First-principles data

crystal	space group	case	theory	remark	result	measured
hexagonal Sn3Sc5	#193	-	MS2	-	density of states within about 0.4 eV of the Fermi energy 0.665 states/eV per atom	-
monoclinic Pt3VTe8	#10	-	r²SCAN	-	density of states within about 0.4 eV of the Fermi energy 0.340 states/eV per atom; spin polarisation near the Fermi level 23.96 %; maximum atom-resolved spin moment 2.008 Bohr magnetons	-
cubic FeAl3Co4	#229	-	GGA-PBE	-	density of states within about 0.4 eV of the Fermi energy 0.482 states/eV per atom; spin polarisation near the Fermi level 27.01 %; maximum atom-resolved spin moment 2.675 Bohr magnetons	-
tetragonal Nb5Ta5Si6	#82	-	AM05	-	density of states within about 0.4 eV of the Fermi energy 0.396 states/eV per atom	-
orthorhombic rubidium graphite	#70	-	PBE+D3	doubtful	density of states within about 0.4 eV of the Fermi energy 0.183 states/eV per atom	-
hexagonal Ru6La2SiGe3	#187	-2.4% equibiaxial strain in (0001)	GGA-PBEsol	-	density of states within about 0.4 eV of the Fermi energy 0.901 states/eV per atom; mean biaxial stress (tension positive) -7.233 GPa	-
tetragonal bilayer strontium ruthenate	-	-2.25% equibiaxial strain in (100)	GGA-PBE	-	density of states within about 0.4 eV of the Fermi energy 0.423 states/eV per atom; spin polarisation near the Fermi level -19.52 %; maximum atom-resolved spin moment 1.273 Bohr magnetons; elastic strain energy 14.63 meV per atom; mean biaxial stress (tension positive) -7.374 GPa	-
orthorhombic TaHf5N6	#38	+1.6% equibiaxial strain in (001), other strain components zero	GGA-PBE	-	density of states within about 0.4 eV of the Fermi energy 0.300 states/eV per atom; mean biaxial stress (tension positive) 9.986 GPa	-
monoclinic Ni4GeSi3	#4	-	WC	-	density of states within about 0.4 eV of the Fermi energy 0.299 states/eV per atom	-
hexagonal Co6ZrGe3Si3	#187	at p = 3 GPa	r²SCAN	-	density of states within about 0.4 eV of the Fermi energy 0.550 states/eV per atom	-
FeB-type zirconium monosilicide	-	-	PBEsol+SOC	-	density of states within about 0.4 eV of the Fermi energy 0.309 states/eV per atom	-
orthorhombic indium arsenide	#71	-	PBE+D4	-	density of states within about 0.4 eV of the Fermi energy 0.518 states/eV per atom; polycrystalline shear modulus in the Voigt-Reuss-Hill approximation 28.00 GPa; VRH Young's modulus 74.00 GPa; ν_VRH 0.322; speed of sound (longitudinal, polycrystalline) 3.945 km/s; shear sound speed (polycrystalline) 2.023 km/s	InAs (F-43m): shear modulus 28 GPa, Young's modulus 74 GPa, Poisson's ratio 0.3, longitudinal speed of sound 4.28 km/s, transverse speed of sound 2.35 km/s
tetragonal VTi3O8	#115	-0.8% uniaxial deformation along [001]	GGA-PBE	-	density of states within about 0.4 eV of the Fermi energy 0.244 states/eV per atom; spin polarisation near the Fermi level 87.09 %; maximum atom-resolved spin moment 0.950 Bohr magnetons; elastic strain energy 0.287 meV per atom; uniaxial stress σ (positive in tension) -0.846 GPa	-
La4AgHgCu2Sb8	I-42m	-3% uniaxial strain along [001], other dimensions held	GGA-PBE	doubtful	density of states within about 0.4 eV of the Fermi energy 0.221 states/eV per atom; elastic strain energy 6.442 meV per atom	-
monoclinic In2CuNi	#10	at the lattice parameters of NiAuIn2	GGA-PBEsol	-	density of states within about 0.4 eV of the Fermi energy 0.419 states/eV per atom	-
cubic Ga4Cr	#229	-	GGA-PBEsol	-	density of states within about 0.4 eV of the Fermi energy 0.135 states/eV per atom	-